{"compound": "Im-3m Li(110) on P6/mmm HfB2(11-20), fit 4", "method": "r2SCAN+rVV10", "work of separation W_sep [J/m²]": 2.80, "shortest distance across the interface [Å]": 2.24, "Φ(Li) − Φ(HfB2) [eV]": -1.16}
{"compound": "CuAl2(110)/AlAs(110)", "method": "r2SCAN+rVV10 with HSE06 band edges", "remark": "this method failed a lab check: a barrier's change between two metals on one substrate", "n-type barrier height [eV]": 0.851, "p-type barrier height [eV]": 1.13}
{"compound": "Fd-3m HfMo2(110) on Pnma PtSi(101), fit 2", "method": "r2SCAN+rVV10", "work of separation W_sep [J/m²]": 4.30, "shortest distance across the interface [Å]": 2.42, "Φ(HfMo2) − Φ(PtSi) [eV]": -1.37}
{"compound": "RuO2(100)/ZnGeP2(110)", "method": "r2SCAN+rVV10 with HSE06 band edges", "remark": "this method failed a lab check: a barrier's change between two metals on one substrate", "n-type barrier height [eV]": 0.953, "p-type barrier height [eV]": 0.914}
{"compound": "CuGaSe2(101)/Si(111) heterointerface, lattice match 2", "method": "r2SCAN+rVV10 with HSE06 band edges", "barrier height for holes going from CuGaSe2 to Si [eV]": -0.443, "barrier height for electrons going from Si to CuGaSe2 [eV]": -0.195}
{"compound": "β-(AlxGa1−x)2O3 (x = 0.375)–β-Ga2O3 heterointerface, coherently strained to (010)-oriented β-Al0.75Ga1.25O3", "method": "a dielectric-dependent hybrid+SOC", "barrier height for electrons going from β-Al0.75Ga1.25O3 to β-Ga2O3 [eV]": -0.800, "calculated E_g(β-Al0.75Ga1.25O3) [eV]": 5.97, "calculated E_g(β-Ga2O3) [eV]": 5.20}
{"compound": "Ba3In2O6(001)/NaI(100)", "method": "r2SCAN+rVV10", "work of separation W_sep [J/m²]": 0.343, "shortest distance across the interface [Å]": 2.34, "interface dipole barrier [eV]": -1.08}
{"compound": "Fm-3m TiN(100) on P63/mmc SrAgP(10-10)", "method": "r2SCAN+rVV10 with HSE06 band edges", "remark": "this method failed a lab check: a barrier's change between two metals on one substrate", "n-type barrier height [eV]": 0.564, "p-type barrier height [eV]": 0.379}
{"compound": "TiC(100)/AlN(10-10)", "method": "r2SCAN+rVV10 with HSE06 band edges", "remark": "this method failed a lab check: a barrier's change between two metals on one substrate", "n-type barrier height [eV]": 2.70, "p-type barrier height [eV]": 2.94}
{"compound": "Si2C2H3Cl5", "space_group": "P-1", "method": "G₀W₀@r2SCAN", "calculated lowest direct G₀W₀ quasiparticle gap including SOC [eV]": 8.22, "smallest vertical gap minus band gap by single-shot GW including spin-orbit effects [eV]": 0.06}
{"compound": "YPt3(110)/BaPbO3(001)", "method": "r2SCAN+rVV10 with HSE06 band edges", "remark": "this method failed a lab check: a barrier's change between two metals on one substrate", "n-type barrier height [eV]": -0.886, "p-type barrier height [eV]": 1.40}
{"compound": "Mo5Si3(110)/BaS(100)", "method": "r2SCAN+rVV10", "remark": "this method failed a lab check: work of separation", "work of separation W_sep [J/m²]": 1.24}